First-principles data

* CuCl2(001), top Cu atom (originally bonded to 4 Cl) carrying 2 acnac (the surface has 2 Cl fewer; acnac = 4-iminopent-2-en-2-olate), 1.67 nm² cell: r2SCAN+rVV10 (remark: a lower magnetic state may exist; a state is an ion pair, not a neutral adsorbed molecule; a state may be metastable; an electron also moves, which the equation doesn't show; its electronic state is in doubt) Bader atomic charge of Cu 1.26 e, total Bader charge of the ligands -0.38 e, Cu atom outward displacement 4.10 Å, number of remaining Cu–surface bonds 0